Computed values

[RPBE ΔSCF on r²SCAN+rVV10 geometries] bare Co(0001) surface, surface Co atom (bonded to 9 Co, and to C of the adsorbate; 0.1 Å above the adsorbate-free surface's top heavy atom; one of 3 alike) beside reacted SiMe3(NHSiMe3) (split into C5H16NSi2 (on Co) and CH3 (on Co)), 0.68 nm⁻² coverage (remark: its lab check passed, but had no case like this; other products may be lower; about the mean of a spin-split line): core-level Co 2p3/2 binding-energy shift (relative to the substrate's own line) = -0.13 eV